At the DFT (PBEsol) level, ordered CuIn0.5Ga0.5S2 (space group I-4, tetragonal) shows a modulus of rigidity (Hill average) of 31.34 GPa, a Young's modulus (Voigt–Reuss–Hill average) of 83.32 GPa, a largest normal-mode wavenumber at the simulation cell's Brillouin-zone center of 338.4 1/cm, an E_mix (ref. CuInS2 and CuGaS2, both I-42d) of 3.881 meV/atom, a ν_VRH of 0.329 and a longitudinal sound velocity v_l (polycrystalline) of 5.128 km s⁻¹.